DFT results

MoCrGaC (space group P$\bar{3}$m1) by PET-OMat-S (machine-learned potential) -> second-order elastic constant C$_{44}$ 121.7 GPa, Poisson's ratio (Hill) 0.255, longitudinal sound velocity v$_l$ (polycrystalline) 6.116 km/s, transverse sound velocity v$_t$ of the polycrystalline aggregate 3.506 km/s, Debye temperature derived from elastic moduli 501.5 K
In$_3$AlGa$_2$P$_3$Sb$_3$ (space group P31m), lattice parameters set to In$_3$AlGa$_2$As$_3$Sb$_3$ values by PBEsol -> second-order elastic constant C$_{44}$ 23.60 GPa, Poisson's ratio (Hill) 0.234, longitudinal sound velocity v$_l$ (polycrystalline) 4.217 km/s, transverse sound velocity v$_t$ of the polycrystalline aggregate 2.486 km/s, Debye temperature derived from elastic moduli 268.5 K
BaFeCoO6 (space group P312), at 1.5 GPa by r2SCAN -> second-order elastic constant C$_{44}$ 38.80 GPa, largest on-site spin moment 2.236 μB, Poisson's ratio (Hill) 0.335, longitudinal sound velocity v$_l$ (polycrystalline) 5.969 km/s, transverse sound velocity v$_t$ of the polycrystalline aggregate 2.977 km/s, Debye temperature derived from elastic moduli 421.6 K
CaCoPtSi$_2$ (space group I$\bar{4}$m2) by HSE06 (remark: doubtful) -> second-order elastic constant C$_{44}$ 62.56 GPa, Poisson's ratio (Hill) 0.253, longitudinal sound velocity v$_l$ (polycrystalline) 5.192 km/s, transverse sound velocity v$_t$ of the polycrystalline aggregate 2.987 km/s, Debye temperature derived from elastic moduli 386.4 K
CsKTeSe (space group P3m1) by PET-OMat-S (machine-learned potential) -> second-order elastic constant C$_{44}$ 6.61 GPa, Poisson's ratio (Hill) 0.284, longitudinal sound velocity v$_l$ (polycrystalline) 2.374 km/s, transverse sound velocity v$_t$ of the polycrystalline aggregate 1.304 km/s, Debye temperature derived from elastic moduli 120.8 K
Fe$_2$Ga (space group P$\bar{3}$m1) by PET-OMat-S (machine-learned potential) -> second-order elastic constant C$_{44}$ 53.90 GPa, Poisson's ratio (Hill) 0.312, longitudinal sound velocity v$_l$ (polycrystalline) 5.080 km/s, transverse sound velocity v$_t$ of the polycrystalline aggregate 2.655 km/s, Debye temperature derived from elastic moduli 381.0 K
Ga$_2$Al$_2$SbAs$_3$ (space group P3m1) by PBEsol -> second-order elastic constant C$_{44}$ 28.41 GPa, Poisson's ratio (Hill) 0.271, H$_V$ (empirical estimate) 5.168 GPa, longitudinal sound velocity v$_l$ (polycrystalline) 4.858 km/s, transverse sound velocity v$_t$ of the polycrystalline aggregate 2.723 km/s, Debye temperature derived from elastic moduli 311.6 K
MgLu$_2$S$_3$ (space group P$\bar{3}$m1) by PET-OMat-S (machine-learned potential) -> second-order elastic constant C$_{44}$ 66.19 GPa, Poisson's ratio (Hill) 0.271, longitudinal sound velocity v$_l$ (polycrystalline) 4.726 km/s, transverse sound velocity v$_t$ of the polycrystalline aggregate 2.650 km/s, Debye temperature derived from elastic moduli 328.7 K
Pt5NiPd4 (space group P4/mmm) by PET-OMat-S (machine-learned potential) -> second-order elastic constant C$_{44}$ 70.22 GPa, Poisson's ratio (Hill) 0.380, longitudinal sound velocity v$_l$ (polycrystalline) 4.134 km/s, transverse sound velocity v$_t$ of the polycrystalline aggregate 1.818 km/s, Debye temperature derived from elastic moduli 248.0 K
Zn5SeTe4 (space group I-4m2) by Stillinger-Weber (force field) -> second-order elastic constant C$_{44}$ 27.58 GPa, Poisson's ratio (Hill) 0.324, longitudinal sound velocity v$_l$ (polycrystalline) 4.034 km/s, transverse sound velocity v$_t$ of the polycrystalline aggregate 2.059 km/s, Debye temperature derived from elastic moduli 228.4 K
Hf$_4$AlC$_2$As (space group P$\bar{6}$m2) by MACE-MPA-0 (machine-learned potential) -> second-order elastic constant C$_{44}$ 108.5 GPa, Poisson's ratio (Hill) 0.243, longitudinal sound velocity v$_l$ (polycrystalline) 5.004 km/s, transverse sound velocity v$_t$ of the polycrystalline aggregate 2.914 km/s, Debye temperature derived from elastic moduli 380.0 K
SrPd$_2$GaAl (space group I$\bar{4}$m2) by MACE-MPA-0 (machine-learned potential) -> second-order elastic constant C$_{44}$ 30.67 GPa, Poisson's ratio (Hill) 0.350, longitudinal sound velocity v$_l$ (polycrystalline) 3.805 km/s, transverse sound velocity v$_t$ of the polycrystalline aggregate 1.827 km/s, Debye temperature derived from elastic moduli 222.8 K
Rb5AuO2Se (space group P4/mmm) by MACE-MPA-0 (machine-learned potential) -> second-order elastic constant C$_{44}$ 7.09 GPa, Poisson's ratio (Hill) 0.290, longitudinal sound velocity v$_l$ (polycrystalline) 3.004 km/s, transverse sound velocity v$_t$ of the polycrystalline aggregate 1.633 km/s, Debye temperature derived from elastic moduli 169.1 K
Ga$_4$SbAs$_3$ (space group P6$_3$mc) by PET-OMat-S (machine-learned potential) -> second-order elastic constant C$_{44}$ 28.44 GPa, Poisson's ratio (Hill) 0.230, H$_V$ (empirical estimate) 5.108 GPa, longitudinal sound velocity v$_l$ (polycrystalline) 4.337 km/s, transverse sound velocity v$_t$ of the polycrystalline aggregate 2.569 km/s, Debye temperature derived from elastic moduli 288.4 K
LiHfRhPb (space group F$\bar{4}$3m) by r2SCAN -> second-order elastic constant C$_{44}$ 78.18 GPa, Poisson's ratio (Hill) 0.305, longitudinal sound velocity v$_l$ (polycrystalline) 4.141 km/s, transverse sound velocity v$_t$ of the polycrystalline aggregate 2.193 km/s, Debye temperature derived from elastic moduli 283.2 K
Au4SnSb (space group P4mm) by SevenNet-l3i5 (machine-learned potential) (remark: doubtful: it relaxed to a cell whose proportions differ from the given one's by over 8%) -> second-order elastic constant C$_{44}$ 2.43 GPa, Poisson's ratio (Hill) 0.472